Simulation summary

Q: What does HSE06 hybrid DFT give for N on As's site with added H near the interface of Al2O3 on As-terminated In0.5Ga0.5As(001) (in the In₀.₅Ga₀.₅As, 3.8 Å away from interface 1 with Al₂O₃, top (001) face, arsenic termination) (remark: one site in one model)?
A: The net spin moment (charge state 0) is 1 μB and the largest Hirshfeld spin of one atom, on Ga (charge state 0) is 0.37 μB.

Q: What does rev-vdW-DF2 give for the reaction Ru(C2H5)Cp(CO)2* + O* → Ru(C2H4)Cp(CO)2* + OH* on Ru(10-11) (remark: this method puts whole depositions too far uphill; a ligand is bound by another atom than usual; an adsorbate's ring lies on the surface, and has nearly left its metal)?
A: The reaction energy (each species adsorbed separately) is -1.10 eV.

Task: estimate the PBEsol ΔSCF on r²SCAN+rVV10 geometries result for an F atom (in F4Mo; bonded to Mo, and to Ga of the surface; F-Mo 1.99 Å, F-surface Ga 1.94 Å) of reacted MoF6 (split into F4Mo (on Ga and O) and 2 × F (on Ga)) on bare β-Ga2O3(010) (coverage 0.73 per nm²) (remark: not checked against measurements; the surface is metastable, as it has a lower form; other products may be lower; less sure, as electrons probably drifted into a level that the hole pulls down).
Answer: core-level F 1s binding-energy shift (relative to F bonded to Mo in gaseous MoF6) -1.45 eV

Q: What does rev-vdW-DF2 give for the band of the symmetric Mo-O stretch of O bonded to Mo (one mode per cell) at the reacting site before the step O-H* + O-MoO2Cl* → (O)2MoO2* + HCl (earlier: MoO2Cl2 binds at O-H and loses Cl as HCl) on amorphous InGaZnO₄ surface carrying 6.9 × 10¹⁴ OH/cm² (1.2 nm² per periodic cell) (remark: one small patch, and a learned potential made the glass)?
A: The mean length of the stretching bonds is 1.712 Å.

Q: What does PBEsol on r²SCAN+rVV10 geometries give for perovskite BaZrO3 with 1 Al for Zr and 1 F for O in 8 formula units (lowest arrangement found, stress-free, space group P4, pseudocubic axes a ≤ b ≤ c) (remark: not checked against measurements; its symmetry isn't settled)?
A: The mean Born effective charge of Ba along a is 2.72 e, the mean Born effective charge of Ba along b is 2.72 e, the mean Born effective charge of Ba along c is 2.81 e, the mean Born effective charge of Zr along a is 5.98 e, the mean Born effective charge of Zr along b is 5.98 e and the mean Born effective charge of Zr along c is 5.81 e.

Q: What does r²SCAN+rVV10 give for Me3Ga adsorbed on adsorbate-free Ni(100) (undissociated, 1.04 molecules/nm²) (remark: this method missed its lab check; at best metastable, as a reacted form is lower in r2SCAN+rVV10)?
A: The adsorption energy (negative if bound) is -1.74 eV.

Task: estimate the PBEsol on HSE06 geometries result for C on N's site next to Hf on Al's site in wurtzite AlN [P63mc] (charge -1, spin 1/2, about Cs symmetry, nucleus: Hf with 1 C at 2.05 Å and 3 N at 2.06 to 2.14 Å, part of the defect and with the most spin) (remark: hardly checked against measurements for such a metal; the orbital term is left out, and may be large; the isotropic part lacks core polarization).
Answer: isotropic ¹⁷⁷Hf hyperfine coupling a 82.7 MHz and axial ¹⁷⁷Hf hyperfine coupling b (A∥ = a + 2b) 19.0 MHz

Q: What does r2SCAN meta-GGA give for an O atom (bonded to 3 In and 1 Ga; 3.58 Å from the defect) at an O vacancy (charge +2; the missing O was bonded to 4 In; nearest metals In at 2.1 Å, In at 2.2 Å, In at 2.4 Å, In at 2.6 Å and In at 3.5 Å) in amorphous In-Ga oxide (In:Ga = 3:1) (remark: such values missed their lab check; a learned potential made the glass; the structure isn't a minimum in HSE06)?
A: The quadrupole coupling C_Q of ¹⁷O is -2.24 MHz and the field-gradient asymmetry η is 0.67.

Q: What does r2SCAN meta-GGA give for a Ga atom (bonded to 5 O at 1.84 to 2.21 Å) in amorphous mixed oxide of indium, gallium and zinc in the atomic proportions 10:1:1 (no defects, quench #7) (remark: such values missed their lab check; a learned potential made the glass)?
A: The quadrupole coupling C_Q of ⁷¹Ga is 19.2 MHz and the field-gradient asymmetry η is 0.71.

Q: What does r²SCAN+rVV10 give for a gain peak (mostly the antisymmetric C-H stretch of CH3 bonded to N) in the infrared difference spectrum (after less before, reacting groups only, field normal to the surface, 20 cm-1 line width) of the step O-HfCl3* + Me2NNH2 → O-HfCl2(NHNMe2)* + HCl (earlier: HfCl4 binds at O-H and loses Cl as HCl) on OH-terminated α-cristobalite SiO₂(101) with 4.9 single Si-OH groups per nm² (1.6 nm² per periodic cell) (remark: such values missed their lab check in r2SCAN+rVV10; the product may have lower forms)?
A: The harmonic wavenumber is 3152 cm-1.

Task: estimate the HSE06 on r²SCAN+rVV10 geometries result for Ba-doped polar orthorhombic HfO₂ (Pca2₁) with Ba on 6.25% of cation sites and charge-compensating vacancies on 3.12% of O sites (-2% biaxial strain relative to the polar phase's (001) plane, lowest-energy orientation for this phase, one Hf₃₀Ba₂O₆₂ SQS cell) (remark: not checked against measurements).
Answer: highest filled level relative to the polar Pca21 film's (aligned at the anions) -0.08 eV and lowest empty level relative to the polar Pca21 film's (aligned at the anions) -0.08 eV

Task: estimate the r2SCAN meta-GGA result for In on Zn's site next to Li on Zn's site in wurtzite ZnO [P63mc] (charge 0, atom: O with 2 Zn at 1.96 Å, 1 Li at 2.00 Å and 1 In at 2.02 Å, 2.0 Å from the defect).
Answer: Bader charge of O (ground state) -1.27 e and change in the Bader charge of O (from the perfect crystal) 0.00 e

Q: What does r2SCAN meta-GGA give for a Si dangling bond bonded to two O atoms and one Si atom near the interface between SiO₂ and Si(110) (1.4 Å into the amorphous SiO2 from interface 1, total charge -1, reaction: Si-H → bare Si + H in a nearby bond) (remark: one path at one site in one model; the bonds that change differ from those named; more than one step, with one saddle converged; a carrier stays in the bands, so the reacting atoms have another charge; only H's modes are counted, with one too many at the saddle; the same calculation in HSE06 missed its lab check)?
A: The zero-point correction to the forward barrier (with hydrogen) is -0.088 eV, the zero-point correction to the forward barrier (with deuterium) is -0.062 eV, the zero-point correction to the reverse barrier (with hydrogen) is -0.063 eV, the zero-point correction to the reverse barrier (with deuterium) is -0.044 eV, the zero-point correction to the reaction energy (with hydrogen) is -0.026 eV and the zero-point correction to the reaction energy (with deuterium) is -0.018 eV.

Q: What does PBEsol on r²SCAN geometries give for dissolved Bi in Os [P63/mmc] (remark: the same calculation in r2SCAN missed its lab check on differences between solutes)?
A: The equilibrium activation energy of diffusion by vacancies, from its most stable site is 5.77 eV.

Task: estimate the HISS result for an O vacancy near the interface of amorphous Al2O3 on monolayer WSe2 (2.1 Å into the amorphous Al2O3 from interface 1, at a site bonded to 3 Al) (remark: one site in one model; one charge is only metastable; not converged with the cell's size; a lower structure may be missing; the same calculation in HSE06 missed its lab check).
Answer: transition level above valence band of monolayer WSe2 (+2/+1) 2.28 eV and transition level above valence band of monolayer WSe2 (+2/0) 1.89 eV

Task: estimate the TASK on r²SCAN geometries result for Ga-site-doped GaSb (F-43m) with 5.5×10²⁰ Zn atoms per cm³ (3.12% of that sublattice) (periodic dopant array, charge state q = 0, cell fixed to the undoped r2SCAN+rVV10 lattice, no SOC) (remark: the same calculation in HSE06 missed its lab check).
Answer: rise of the absorption edge 0.502 eV, optical effective mass of the holes 0.308 m_e and unscreened plasma energy 1.57 eV

Q: What does HSE06 hybrid DFT give for the Ti-F pair (TiMg–FO) in B1 magnesium oxide (charge +1, spin 1, about C4v symmetry, nucleus: O with 6 Mg at 2.08 to 2.15 Å, 3.62 Å from the atom with the most spin, mean of 4 alike)?
A: The principal ¹⁷O hyperfine value (smallest in size) is 0.13 MHz, the principal ¹⁷O hyperfine value (middle in size) is 0.17 MHz, the principal ¹⁷O hyperfine value (largest in size) is -0.63 MHz and the core-polarization part of the isotropic ¹⁷O hyperfine coupling is 0.03 MHz.

Task: estimate the HSE06 ΔSCF on r²SCAN geometries result for an In atom (with a share of the trapped electrons; neighbours O at 2.15, 2.20, 2.24, 2.27 and 2.44 Å; nearest metal In at 2.93 Å; 1.95 Å from the defect) at an O vacancy (charge 0; the missing O was bonded to 3 In and 1 Zn; nearest metals In at 2.0 Å, In at 2.1 Å, Zn at 2.5 Å, In at 2.7 Å and Zn at 2.9 Å) in amorphous mixed oxide of indium, gallium and zinc in the atomic proportions 3:1:1 (remark: not checked against measurements; a learned potential made the glass; it may ionize in a larger cell).
Answer: core-level In 3d binding-energy shift (relative to its element's mean in the defect-free film) -0.70 eV

Q: What does rev-vdW-DF2 give for the band of the antisymmetric Al-O stretch of O bonded to three Al and Mo (2 modes per cell) at the reacting site after the step MoCl5 → MoCl4* + Cl* on bare (0001) surface of α-Al₂O₃ (1.4 nm² per periodic cell) (remark: not checked against measurements; the product may have lower forms; less sure, as it couples to atoms that were held)?
A: The infrared intensity (per cell, field normal to the surface) is 43 km/mol.

Task: estimate the ωB97M-V//r²SCAN+rVV10 with a CCSD(T) cluster correction result for the reaction O-H* + SiH3(NiPr2) → O-SiH3* + HNiPr2 (first ligand exchange) on 4H-SiC(0001) with one OH on each top Si atom (in-plane supercell area 0.98 nm²) (remark: not checked against measurements; includes a rearrangement after desorption; on the hexagonally stacked one of this polytype's two terraces; the by-product is still bonded).
Answer: desorption energy of the gaseous product -0.30 eV

Q: What does r²SCAN molecular dynamics give for the recoil ejection of HfF from the surface of rearranged form of bare monoclinic HfO2(001), then modified (O replaced by 2 F: 11.4 per nm²) (kick along the outward normal to the group HfF as a whole with ligands that it shared with its neighbours, which has 3 Hf-O, 3 Hf-F and 1 F-Hf bonds to the surface and whose Hf lies 1.41 Å below the highest atom, 1.06 nm² cell at 0 K, one trajectory after a recoil of 22.13 eV, the departing fragment being the kicked atoms with any ligands that hung on them, less any that have broken away) (remark: may be off, as the trajectory didn't conserve energy well)?
A: The force pulling the departing fragment back (at 313.66 fs) is 2.08 eV/Å and the force pulling the departing fragment back (at 351 fs) is 0.63 eV/Å.

Q: What does rev-vdW-DF2 give for Al(N(CH3)2) adsorbed on Al-terminated NiAl(100) (remark: this method missed its lab check)?
A: The formation energy (against Al(s), CH4(g), NH3(g) and H2(g)) is 0.28 eV.

Q: What does DD-r²SCAN give for the N-In pair (Nᵢ–In_Ga) in wurtzite gallium nitride [P6₃mc] (total magnetization (μB): 1 for q = +2, 2 for q = +1) (remark: the pair isn't bound at some charges)?
A: The mass-weighted displacement ΔQ between the charge states (+2/+1) is 2.28 amu^½ Å and the largest displacement of an atom between the charge states (+2/+1) is 0.16 Å.

Q: What does RPBE//rev-vdW-DF2 give for the reaction CH3CH2C* → CH3CHC* + H* on Al/Cu-terminated θ-CuAl2(101)?
A: The activation barrier from the adsorbed reactant is 1.15 eV.

Task: estimate the optB86b-vdW result for 4-layer WSe₂ with AbA BcB CbC BcB stacking (registry given bottom first, anions in caps) (remark: not checked against measurements; sensitive to the choice of valence shells).
Answer: interlayer binding energy (per interface) 25.20 meV/Å²

Q: What does rev-vdW-DF2//r²SCAN+rVV10 give for the etch step Br2(g) → Br (held as an anion, near the surface but with no covalent bond to it) + Br (on a further Si and its neighbour Si), with the surface's Si-Si parted (the first reaction of Br2 near the Si-Si chain bond of (*Si)(*SiH)2SiBr) on Si(110), with one H on each top Si atom (1.25 nm² cell) (remark: r2SCAN+rVV10 missed its lab check on barriers; a lower path may exist; another bond may react more easily)?
A: The activation barrier (from the adsorbed state) is 0.71 eV, the transition-state energy (relative to the separated reactants) is 0.33 eV, the reverse barrier is 0.18 eV and the overall barrier (largest rise from any state to a later one) is 0.71 eV.

Q: What does collision-limit rate theory on ωB97M-V//ωB97X-D3(BJ) give for the ligand redistribution CuI(g) + Al(CH₃)₂Cl(g) → CuCl(g) + Al(CH₃)₂I(g) (remark: not checked against measurements; no saddle was found, and the real rate may be far lower; the pair may be trapped as a complex)?
A: The log10 of an upper bound on the reaction probability per collision (100 °C, high-pressure limit) is -7.8, the log10 of an upper bound on the reaction probability per collision (200 °C, high-pressure limit) is -6.1, the log10 of an upper bound on the reaction probability per collision (300 °C, high-pressure limit) is -5.1 and the log10 of an upper bound on the reaction probability per collision (400 °C, high-pressure limit) is -4.3.

Task: estimate the ωB97M-V//ωB97X-D3(BJ) result for the gas-phase dissociation P(OH)(OiPr)2 → P(OiPr)2 + OH (remark: not checked against measurements).
Answer: bond dissociation energy at 0 K 4.49 eV

Task: estimate the PBE0-D3(BJ) on r²SCAN+rVV10 geometries result for the reaction Ge-Ge + HCl → Ge-Cl + H-Ge of one molecule with one Ge-Ge bond in GeSe in the amorphous state (one 2.6 Å Ge–Ge bond picked for a low transition state, attacked Ge bonded to 3 Se and 1 Ge, leaving Ge bonded to 2 Se and 1 Ge at 92° and 93° to the bond) (remark: barely checked against measurements; a learned potential made the glass; probably about 0.2 eV too low, to judge by coupled cluster on molecules; the highest of 2 saddles; the attacked bond doesn't fully break).
Answer: transition-state energy (relative to the free gas and the empty glass) 0.74 eV and activation barrier (from the molecule's lowest state beside the bond) 0.79 eV

Task: estimate the r²SCAN+rVV10 with HSE06 band edges result for Er on Al's site in Al4Sb3As [P-43m] (an ordered alloy, in the growth that favours it most, with chemical potentials relative to the elements of -2.35 eV for Er and 0 eV for Al) (remark: the guest's 4f shell is frozen; not checked against measurements).
Answer: formation energy with Fermi level at valence band top (charge 0) 2.04 eV and formation energy with Fermi level in mid gap 2.04 eV

Q: What does LAK on r²SCAN geometries give for ZnTe (F-43m) with N on 3.12% of the Te sites (5.6×10²⁰ cm⁻³) (periodic array of neutral dopants, at the undoped r2SCAN+rVV10 lattice, no spin-orbit coupling) (remark: the same calculation in HSE06 missed its lab check)?
A: The calculated change in the band gap (undoped host with as many holes in jellium) is 0.003 eV, the rise of the absorption edge (undoped host with as many holes in jellium) is 0.293 eV, the optical effective mass (undoped host with as many holes in jellium) is 0.530 m_e and the unscreened plasma energy (undoped host with as many holes in jellium) is 1.20 eV.

Task: estimate the ωB97M-V/C-PCM//B3LYP-D4 result for cleavage of SiH(NH₂)₂-H at its Si-H bond by the HF₂⁻ anion in water, a cluster model of hydrogen-rich nitride or polysilazane (extra explicit waters: 3, etchant: 1 M, mechanism: associative, path: alternative to the lowest found) (remark: this method missed its lab check).
Answer: Gibbs energy barrier at 25 °C (largest rise from the reactants or any minimum reached first) 100.1 kJ/mol